First-principles data

ωB97X-D3(BJ) run on gaseous Ni(C2H4)(CO)3, name: tricarbonyl(ethylene)nickel finished: shortest Ni-C distance (center to ligand) = 1.815 Å, longest Ni-C distance (center to ligand) = 2.142 Å, C-Ni-C angle = 110 degrees, smallest C-Ni-C2H4 angle = 106 degrees, largest C-Ni-C2H4 angle = 111 degrees
ωB97X-D3(BJ) run on gaseous Ni(EtCp)⁻, triplet, anion of: (ethylcyclopentadienyl)nickel (remark: a ground state's spin is unsure) finished: shortest Ni-C distance (center to ligand) = 2.196 Å, longest Ni-C distance (center to ligand) = 2.442 Å
ωB97X-D3(BJ) run on gaseous Ni(CO)(CNMe)⁻, doublet, anion of: carbonyl(methyl isocyanide)nickel finished: shortest Ni-C distance (center to ligand) = 1.709 Å, longest Ni-C distance (center to ligand) = 1.832 Å, C-Ni-C angle = 180 degrees
ωB97X-D3(BJ) run on gaseous Ni(MeCp)H⁻, doublet, anion of: hydrido(methylcyclopentadienyl)nickel finished: shortest Ni-C distance (center to ligand) = 2.137 Å, longest Ni-C distance (center to ligand) = 2.568 Å, Ni-H distance (center to ligand) = 1.581 Å, H-Ni-MeCp angle = 157 degrees
ωB97X-D3(BJ) run on gaseous Ni(MeCp)(OH)⁺, doublet, cation of: hydroxo(methylcyclopentadienyl)nickel finished: shortest Ni-C distance (center to ligand) = 2.076 Å, longest Ni-C distance (center to ligand) = 2.154 Å, Ni-O distance = 1.691 Å, MeCp-Ni-O angle = 156 degrees
ωB97X-D3(BJ) run on gaseous NiCpH⁻, doublet, anion of: (cyclopentadienyl)hydridonickel finished: shortest Ni-C distance (center to ligand) = 2.134 Å, longest Ni-C distance (center to ligand) = 2.528 Å, Ni-H distance (center to ligand) = 1.582 Å, Cp-Ni-H angle = 158 degrees
ωB97X-D3(BJ) run on gaseous Ni(MeCp)F⁻, doublet, anion of: fluoro(methylcyclopentadienyl)nickel finished: shortest Ni-C distance (center to ligand) = 2.041 Å, longest Ni-C distance (center to ligand) = 2.669 Å, Ni-F distance = 1.843 Å, F-Ni-MeCp angle = 158 degrees
ωB97X-D3(BJ) run on gaseous Ni(C2H4)(CO)⁺, doublet, cation of: carbonyl(ethylene)nickel finished: shortest Ni-C distance (center to ligand) = 1.928 Å, longest Ni-C distance (center to ligand) = 2.170 Å, C-Ni-C2H4 angle = 180 degrees
PBE0-D3(BJ) run on gaseous NiMe2(cod), cod: 1,5-cyclooctadiene finished: shortest Ni-C distance (centre to ligand) = 1.921 Å, longest Ni-C distance (centre to ligand) = 2.157 Å, intrinsic atomic orbital charge on the central Ni = 0.77 e, Bader charge on the central Ni = 0.57 e
PBE0-D3(BJ) run on gaseous Ni(vtms)(CO)3, vtms: vinyltrimethylsilane finished: shortest Ni-C distance (centre to ligand) = 1.781 Å, longest Ni-C distance (centre to ligand) = 2.147 Å, intrinsic atomic orbital charge on the central Ni = 0.70 e, Bader charge on the central Ni = 0.48 e
ωB97X-D3(BJ) run on gaseous Ni(CO)3(N2)⁻, doublet, in loosely held pieces, anion of: tricarbonyl(dinitrogen)nickel finished: shortest Ni-C distance = 1.767 Å, shortest Ni-N distance = 4.106 Å
ωB97X-D3(BJ) run on gaseous NiCp(allyl), name: (allyl)(cyclopentadienyl)nickel finished: shortest Ni-C distance (center to ligand) = 1.939 Å, longest Ni-C distance (center to ligand) = 2.182 Å, Cp-Ni-allyl angle = 175 degrees